Computed values

Compound & Symmetry & System & Method & Remark & Result \\
\hline
tetragonal Ta$_4$Ru$_5$Zn & P4/mmm & (110)-oriented surface, 8.9 Å thin film & r2SCAN+SOC & doubtful & density of states N(E) averaged over approximately E$_F$ ± 0.2 eV 0.520 states/eV per atom \\
Co2Pd2Ni3 & Imm2 & - & PBEsol & - & density of states N(E) averaged over approximately E$_F$ ± 0.2 eV 1.104 states/eV per atom; spin polarization near the Fermi level -73.74 %; largest local magnetic moment (spin contribution) 1.885 μ_B \\
tetragonal Au$_8$Cu & I4/mmm & (001)-oriented surface, 3.9 Å thin film & r2SCAN+D3(BJ) & doubtful & density of states N(E) averaged over approximately E$_F$ ± 0.2 eV 0.310 states/eV per atom \\
V10Mn & C2/m & (100) surface, 20.6 Å film & HSE06 & - & density of states N(E) averaged over approximately E$_F$ ± 0.2 eV 1.010 states/eV per atom \\
Rh2Pd & P-3m1 & (0001) surface, 19.8 Å film & HSE06 & - & density of states N(E) averaged over approximately E$_F$ ± 0.2 eV 1.055 states/eV per atom \\
rhombohedral VHf$_2$TaC$_4$ & R-3m & - & HSE06 & - & density of states N(E) averaged over approximately E$_F$ ± 0.2 eV 0.247 states/eV per atom \\
tetragonal Ti$_4$Mo & I4/m & (100)-oriented surface, 10.7 Å thin film & r2SCAN & - & density of states N(E) averaged over approximately E$_F$ ± 0.2 eV 1.491 states/eV per atom \\
tetragonal Pd$_5$Ni & P4/mmm & (101)-oriented surface, 5.3 Å thin film & HSE06 & - & density of states N(E) averaged over approximately E$_F$ ± 0.2 eV 0.432 states/eV per atom; spin polarization near the Fermi level -52.54 %; largest local magnetic moment (spin contribution) 1.293 μ_B \\
Y$_4$PdCu$_2$Zn & - & slab cut parallel to the (11-20) plane, film thickness ~7 Å, {110}-oriented with respect to the parent cubic axes, Li in place of the outermost Cu & HSE06 & - & density of states N(E) averaged over approximately E$_F$ ± 0.2 eV 0.549 states/eV per atom; spin polarization near the Fermi level 10.49 %; largest local magnetic moment (spin contribution) 0.144 μ_B \\
orthorhombic Ti$_6$O & Cmmm & - & v2-sregTM & - & density of states N(E) averaged over approximately E$_F$ ± 0.2 eV 0.754 states/eV per atom \\
Sr6PtBi2 & P-62m & (10-10) surface, 15.2 Å film & r2SCAN & - & density of states N(E) averaged over approximately E$_F$ ± 0.2 eV 0.610 states/eV per atom \\
tetragonal BaNiAuP & P4/nmm & (101)-oriented surface, 7.3 Å thin film & r2SCAN & doubtful & density of states N(E) averaged over approximately E$_F$ ± 0.2 eV 0.680 states/eV per atom \\